Simulation summary

- Sc4Se3S2 in C2/m: r2SCAN bulk modulus B_0 66 GPa
- Rb2MoO4 in C2/m: r2SCAN+rVV10 bulk modulus B_0 30 GPa
- FeBrCl2 in C2/c: r2SCAN+U+rVV10 bulk modulus B_0 12 GPa
- Y2Ir2Sn in C2/c: r2SCAN+rVV10 bulk modulus B_0 124 GPa